Calculated properties

## Se2 Sn3 Te1 (P-3m1, trigonal), +0.75% equibiaxial strain in (0001)
DFT-PBEsol results
out-of-plane strain normal to (0001): -0.838 %

## In2 Nb1 O8 Sb1 (Cm, monoclinic)
DFT (r2SCAN) results
computed lowest direct bandgap: 2.791 eV

## CdMg5Te6 (cadmium magnesium telluride) (C2, monoclinic)
DFT (LDA) results
D_calc: 5.379 g/cm3
mean distance to the closest neighbouring atom: 2.864 Å
a: 7.203 Å
b: 4.206 Å
c: 20.39 Å
β (conventional cell): 92.64 degrees

## Li2FeCoP2 (lithium iron cobalt phosphide) (P-4m2, tetragonal), +0.5% equibiaxial strain in (001)
DFT-PBE results
strain energy per atom: 0.358 meV/atom
mean biaxial stress (tension positive): 1.181 GPa